ordered Al0.75Ga0.25P in #38 was studied in DFT (PBEsol), where its static dielectric constant κ equals 10.8.